S2 Se14 Tl1 V8 (space group Pm, no. 6) by r2SCAN -> volume 26 Å³/atom
KLi5Nb6O12 (space group P31m) by r2SCAN -> bulk elastic modulus 149 GPa